Simulation summary

Q: What does PBEsol give for Sn replacing Ga (SnGa) in ZnInGaO4 (indium gallium zinc oxide) (R3m) (ordered model, charge +1) (remark: its small supercell probably lowers the symmetry)?
A: The on-site IFC of Sn (softest axis) is 27.8 eV/Å², the intermediate principal value of the onsite force-constant tensor Φ_ii of the tin atom is 27.9 eV/Å² and the on-site force constant of Sn along the stiffest direction is 28.9 eV/Å².

Task: estimate the PBEsol result for Sn replacing Al (SnAl) in sapphire (alumina) (charge +1).
Answer: on-site IFC of Sn (softest axis) 28.7 eV/Å², intermediate principal value of the onsite force-constant tensor Φ_ii of the tin atom 35.7 eV/Å² and on-site force constant of Sn along the stiffest direction 35.7 eV/Å²

Q: What does HSE06 give for Sn replacing Si (SnSi) in zinc blende GeSi (ordered model, neutral)?
A: The diagonal element of the isotropic on-site force-constant matrix of Sn is 12.6 eV/Å².

Q: What does HSE06 give for Sn replacing C (SnC) in 3C-silicon carbide (neutral)?
A: The diagonal element of the isotropic on-site force-constant matrix of Sn is 27.4 eV/Å².